First-principles data

Within PBEsol at r2SCAN's lattice, a Mg_Si center in beta-trisilicon tetranitride (space group P63/m, no. 176) (q = 0, point group Cs) is found to have an average distance between the defect Mg atom and 4 neighboring N atoms of 1.942 angstrom.